Calculated properties

wurtzite AlN (P63mc), Pd on Al's site, net spin 2 μB at charge -1 and 1 μB at charge -2
functional: DD-r2SCAN
remark: such values missed their lab check
luminescence band width at 0 K for capture of an electron by the defect with charge -1: 0.48 eV
FWHM at 0 K of the luminescence from hole capture by a centre of charge -2: 0.49 eV

4H-SiC, (Sc_{Si} + V_{Si}) complex, on the hexagonal site of Si and the quasi-cubic site of Si, net spin 3 μB at charge -2 and 2 μB at charge -3
functional: r2SCAN
remark: the same atoms are lower as another defect; the spin is unsure; the pair isn't bound at some charges; such values missed their lab check
FWHM at 0 K of the luminescence from hole capture by a centre of charge -3: 0.31 eV

sinoite (Si2N2O), point defect Cr_{Si}, net spin 1 μB at charge +1 and 2 μB at charge 0
functional: HSE06
remark: such values missed their lab check
luminescence band width at 0 K for capture of an electron by the defect with charge +1: 0.62 eV

zinc blende ZnTe, point defect Co_{Zn}, net spin 3 μB at charge 0 and 2 μB at charge -1
functional: HISS
remark: such values missed their lab check
luminescence band width at 0 K for capture of an electron by the defect with charge 0: 0.11 eV
FWHM at 0 K of the luminescence from hole capture by a centre of charge -1: 0.12 eV

BN (F-43m), interstitial N, net spin 2 μB at charge +1 and 1 μB at charge 0
functional: HSE06
remark: such values missed their lab check
luminescence band width at 0 K for capture of an electron by the defect with charge +1: 0.68 eV
FWHM at 0 K of the luminescence from hole capture by a centre of charge 0: 0.63 eV

monoclinic HfO2, (Ti_{Hf} + N_{i}) complex, net spin 0 μB at charge +3 and 1 μB at charge +2, in a metastable form at charge +2
functional: HSE06
remark: it has rearranged away from the named sites; the host also self-traps holes; such values missed their lab check
FWHM at 0 K of the luminescence from hole capture by a centre of charge +2: 0.54 eV

cubic Y2O3, point defect H_{i}, net spin 1 μB at charge 0 and 0 μB at charge -1, in a metastable form at charge 0
functional: DD-r2SCAN
remark: one charge is never the lowest (negative U); the host also self-traps holes; such values missed their lab check
FWHM at 0 K of the luminescence from hole capture by a centre of charge -1: 0.53 eV

rhombohedral LaAlO3, point defect Fe_{Al}, net spin 4 μB at charge +1 and 5 μB at charge 0
functional: HISS
remark: such values missed their lab check
luminescence band width at 0 K for capture of an electron by the defect with charge +1: 0.69 eV

zinc-blende GaAs (F-43m), Ga on As's site, net spin 3 μB at charge +1 and 2 μB at charge 0
functional: HISS
remark: the spin is unsure; such values missed their lab check
luminescence band width at 0 K for capture of an electron by the defect with charge +1: 0.19 eV

alpha-quartz GeO2, point defect V_{O}, net spin 1 μB at charge +1 and 0 μB at charge 0, in a metastable form at charge +1
functional: HISS
remark: one charge is never the lowest (negative U); such values missed their lab check
luminescence band width at 0 K for capture of an electron by the defect with charge +1: 0.63 eV

monoclinic ZrO2 (P21/c), interstitial C, net spin 1 μB at charge +3 and 0 μB at charge +2, in a metastable form at charge +2
functional: HISS
remark: one charge is never the lowest (negative U); the host also self-traps holes; such values missed their lab check
FWHM at 0 K of the luminescence from hole capture by a centre of charge +2: 0.74 eV

A-La2O3, point defect O_{i}, net spin 0 μB at charge 0 and 1 μB at charge -1, in a metastable form at charge -1
functional: DD-r2SCAN
remark: one charge is never the lowest (negative U); the host also self-traps holes; such values missed their lab check
FWHM at 0 K of the luminescence from hole capture by a centre of charge -1: 0.49 eV

θ-Al2O3 (C2/m), vacancy of Al, on the Al site with 4 O neighbours at a mean 1.77 Å, net spin 1 μB at charge -2 and 0 μB at charge -3
functional: DD-r2SCAN
remark: an unsure charge correction; such values missed their lab check
luminescence band width at 0 K for capture of an electron by the defect with charge -2: 0.80 eV
FWHM at 0 K of the luminescence from hole capture by a centre of charge -3: 0.80 eV

cubic diamond (C), point defect Zr_{C}, net spin 1 μB at charge +1 and 0 μB at charge 0
functional: r2SCAN
remark: such values missed their lab check
luminescence band width at 0 K for capture of an electron by the defect with charge +1: 0.25 eV

zinc blende ZnS (F-43m, No. 216), point defect N_{S}, net spin 1 μB at charge +2 and 0 μB at charge +1
functional: HISS
remark: it has rearranged away from the named sites; such values missed their lab check
luminescence band width at 0 K for capture of an electron by the defect with charge +2: 0.21 eV

ordered Hf0.5Zr0.5O2 (Pc, No. 7), (La_{Zr} + V_{O}) complex, on the O site with 1 Hf + 2 Zr neighbours at a mean 2.11 Å, net spin 0 μB at charge +1 and 1 μB at charge 0
functional: r2SCAN
remark: the host also self-traps holes; such values missed their lab check
FWHM at 0 K of the luminescence from hole capture by a centre of charge 0: 0.49 eV

β-Ga2O3 (C2/m), Zn on Ga's site, on the Ga site with 4 O neighbours at a mean 1.84 Å, net spin 1 μB at charge 0 and 0 μB at charge -1, in a metastable form at charge -1
functional: DD-r2SCAN
remark: such values missed their lab check
luminescence band width at 0 K for capture of an electron by the defect with charge 0: 0.59 eV

cubic In2O3, point defect Te_{O}, net spin 1 μB at charge +5 and 0 μB at charge +4
functional: DD-r2SCAN
remark: one charge is never the lowest (negative U); it has rearranged away from the named sites; an unsure charge correction; such values missed their lab check
luminescence band width at 0 K for capture of an electron by the defect with charge +5: 0.46 eV

low quartz (SiO2), (Ge_{Si} + Na_{i}) complex, net spin 1 μB at charge 0 and 0 μB at charge -1, in a metastable form at charge -1
functional: r2SCAN
remark: one charge is never the lowest (negative U); such values missed their lab check
FWHM at 0 K of the luminescence from hole capture by a centre of charge -1: 0.67 eV

zinc-blende SiGe (F-43m), B on Ge's site next to a vacancy of Ge, an ordered alloy, net spin 0 μB at charge -1 and 1 μB at charge -2, in a metastable form at charge -1
functional: HISS
remark: the same atoms are lower as another defect; the spin is unsure; the pair isn't bound at some charges; such values missed their lab check
luminescence band width at 0 K for capture of an electron by the defect with charge -1: 0.12 eV
FWHM at 0 K of the luminescence from hole capture by a centre of charge -2: 0.17 eV

tetragonal rutile tin dioxide, Sn-site Re, net spin 2 μB at charge +1 and 3 μB at charge 0
functional: r2SCAN
remark: one charge would lose its carrier to a band; such values missed their lab check
FWHM at 0 K of the luminescence from hole capture by a centre of charge 0: 0.52 eV

cuprite (Cu2O), point defect Mg_{Cu}, net spin 1 μB at charge 0 and 0 μB at charge -1, in a metastable form at charge 0
functional: DD-r2SCAN
remark: such values missed their lab check
luminescence band width at 0 K for capture of an electron by the defect with charge 0: 0.14 eV
FWHM at 0 K of the luminescence from hole capture by a centre of charge -1: 0.15 eV

α-Ge, (C_{Ge} + N_{Ge}) complex, net spin 0 μB at charge -1 and 1 μB at charge -2, in a metastable form at charge -1
functional: r2SCAN
remark: it has rearranged away from the named sites; one charge is never the lowest (negative U); depends on the cell's size; such values missed their lab check
luminescence band width at 0 K for capture of an electron by the defect with charge -1: 0.05 eV
FWHM at 0 K of the luminescence from hole capture by a centre of charge -2: 0.03 eV

MgO (Fm-3m), Re on Mg's site, net spin 3 μB at charge +2 and 2 μB at charge +1
functional: r2SCAN
remark: such values missed their lab check
luminescence band width at 0 K for capture of an electron by the defect with charge +2: 0.70 eV
FWHM at 0 K of the luminescence from hole capture by a centre of charge +1: 0.72 eV